DFT results

We ran r²SCAN+rVV10//rev-vdW-DF2 on the dissociation of adsorbed PF<sub>2</sub> into adsorbed PF and F on Mo(110) (remark: the same calculation in rev-vdW-DF2 missed its lab check) and found that its reaction barrier measured from the adsorbed reactant is 0.05 eV. When the reaction ring-C6* → chain-C6* on Ir(211) (chain-C6: a chain of bare carbon atoms, ring-C6: a ring of bare carbon atoms) is calculated with r²SCAN+rVV10//rev-vdW-DF2 (remark: the same calculation in rev-vdW-DF2 missed its lab check), the reaction barrier measured from the adsorbed reactant is 0.85 eV. When the reaction Rh(acac)(CO)2* → Rh(acac)(CO)* + CO* on Rh(111) precovered with 6.4 CH3 per nm² (1.57 nm² cell, acac: acetylacetonate) is calculated with RPBE//rev-vdW-DF2, the reaction barrier measured from the adsorbed reactant is 0.20 eV, the transition-state energy referenced to the vapor-phase reactant is -0.04 eV and the change in transition-state energy from the clean surface, with both energies relative to the gas is 0.40 eV. When RuO* dissociation to Ru* and O* on the Ru(0001) surface is calculated with RPBE//rev-vdW-DF2, the reaction barrier measured from the adsorbed reactant is 0.66 eV. When the decomposition of chemisorbed or physisorbed CH<sub>2</sub>OH to surface-bound CHOH and H on Al/Sc-terminated Al<sub>3</sub>Sc(111) is calculated with RPBE//rev-vdW-DF2, the reaction barrier measured from the adsorbed reactant is 1.28 eV. We ran RPBE//rev-vdW-DF2 on the reaction CH3C* → CH2C* + H* on Si-terminated TiSi(210) (axes b < c < a) and found that its reaction barrier measured from the adsorbed reactant is 0.65 eV. When CH<sub>2</sub>OH* → CH<sub>2</sub>* + OH* on Si-terminated C54-TiSi<sub>2</sub>(111) is calculated with optB88-vdW//rev-vdW-DF2 (remark: the same calculation in rev-vdW-DF2 missed its lab check), the reaction barrier measured from the adsorbed reactant is 0.72 eV. When loss of one H atom from adsorbed CH<sub>3</sub>NH to the surface, forming CH<sub>2</sub>NH* and H*, on Si-terminated NbSi<sub>2</sub>(10-12) is calculated with RPBE//rev-vdW-DF2, the reaction barrier measured from the adsorbed reactant is 1.47 eV. When the decomposition of chemisorbed or physisorbed CH<sub>2</sub>CCHCC to surface-bound CHCCHCC and H on Al/Rh-terminated RhAl(110) is calculated with RPBE//rev-vdW-DF2, the reaction barrier measured from the adsorbed reactant is 0.62 eV. When H abstraction from SiHOC(CH<sub>3</sub>)(CHC(CH<sub>3</sub>)(O))* by the Ru/Si-terminated CsCl-type RuSi(110) surface to give SiOC(CH<sub>3</sub>)(CHC(CH<sub>3</sub>)(O))* and H* is calculated with optB88-vdW//rev-vdW-DF2 (remark: the same calculation in rev-vdW-DF2 missed its lab check), the reaction barrier measured from the adsorbed reactant is 0.97 eV. We ran rev-vdW-DF2 on loss of one Cl atom from adsorbed SiCl<sub>3</sub>OCH<sub>3</sub> to the surface, forming SiCl<sub>2</sub>OCH<sub>3</sub>* and Cl*, on Si-terminated TaSi<sub>2</sub>(10-12) (remark: this method missed its lab check) and found that its reaction barrier measured from the adsorbed reactant is 0.58 eV and its transition-state energy referenced to the vapor-phase reactant is 0.06 eV. We ran rev-vdW-DF2 on SiOC(CH<sub>3</sub>)(CHC(CH<sub>3</sub>)(O))* → acac* + Si* on the Co(0001) surface (acac: acetylacetonate) (remark: this method missed its lab check) and found that its reaction barrier measured from the adsorbed reactant is 0.40 eV. We ran rev-vdW-DF2 on the dissociation of adsorbed AlF<sub>3</sub> into adsorbed AlF<sub>2</sub> and F on W(110) (remark: this method missed its lab check) and found that its reaction barrier measured from the adsorbed reactant is 0.58 eV and its transition-state energy referenced to the vapor-phase reactant is -1.39 eV. We ran r²SCAN+rVV10//rev-vdW-DF2 on SiH<sub>2</sub>OC(CF<sub>3</sub>)(CHC(CF<sub>3</sub>)(O))(ads) → SiHOC(CF<sub>3</sub>)(CHC(CF<sub>3</sub>)(O))(ads) + H(ads) on Cu(111) (remark: the same calculation in rev-vdW-DF2 missed its lab check) and found that its reaction barrier measured from the adsorbed reactant is 0.15 eV. We ran rev-vdW-DF2 on dissociation of adsorbed SiFCH3 into SiCH3* and F* on Si-terminated t-MoSi2(112) (tetragonal) (remark: this method missed its lab check) and found that its reaction barrier measured from the adsorbed reactant is 0.68 eV. When the reaction Ti(N(CH3)2)2(NH)Cl2* → Ti(N(CH3)2)2(NH)Cl* + Cl* on N/Ti-terminated TiN(100) is calculated with RPBE//rev-vdW-DF2, the reaction barrier measured from the adsorbed reactant is 0.45 eV. We ran optB88-vdW//rev-vdW-DF2 on the rearrangement of the cyclic adsorbate C(CH)CCCHCH to adsorbed CHCCHCHCC on the silicon-terminated (011) facet of PtSi in the b < a < c setting (remark: the same calculation in rev-vdW-DF2 missed its lab check) and found that its reaction barrier measured from the adsorbed reactant is 2.59 eV. We ran r²SCAN+rVV10//rev-vdW-DF2 on Al–Cp bond cleavage in adsorbed Al(CH<sub>3</sub>CH(CH<sub>2</sub>)CH<sub>3</sub>)(Cp) that leaves both Al(CH<sub>3</sub>CH(CH<sub>2</sub>)CH<sub>3</sub>) and Cp bound to Al/Ir-terminated IrAl(110) (remark: the same calculation in rev-vdW-DF2 missed its lab check; the saddle is mainly another motion than the bond's breaking) and found that its reaction barrier measured from the adsorbed reactant is 0.79 eV. We ran rev-vdW-DF2 on the reaction SiI2N(C(CH3)(NCH(CH3)2))(CH(CH3)2)* → iPr-amd* + SiI2* on Ni/Si-terminated NiSi(111) (iPr-amd: N,N'-diisopropylacetamidinate) (remark: this method missed its lab check; close to its periodic image, so may depend on the cell's size; further bonds break past the saddle) and found that its reaction barrier measured from the adsorbed reactant is 0.85 eV. When the reaction AlHF(a) → AlH(a) + F(a) on Al-terminated γ-TiAl(110) is calculated with r²SCAN+rVV10//rev-vdW-DF2 (remark: the same calculation in rev-vdW-DF2 missed its lab check; the slab's lower magnetic state isn't used), the reaction barrier measured from the adsorbed reactant is 0.56 eV.